Computed values

We ran HSEsol on a (110)-oriented Ge₂SbTe₄ surface (C2/m, No. 12) (7.8 Å film) and found that its calculated E_g is 0.00 eV. We ran LDA on Co-site Al (Al_Co) in Zr₄CoP (P4/mcc, No. 124) (1 in 4) (remark: doubtful: it includes the strain energy of another functional's geometry) and found that its ΔE_sub is 0.01 eV. When a neutral Ge vacancy (V_Ge) (site 1 of 6) in Sn₃Ge₃Si (P1, No. 1) (42-atom cell) is calculated with HSE06, the density of states within about 0.4 eV of the Fermi energy is 0.141 states/eV per atom. We ran PBEsol on Gd2S3-type yttrium oxide and found that its bulk elastic modulus is 158 GPa. When Y2O3 (Ia-3) is measured, the bulk modulus is 143 GPa.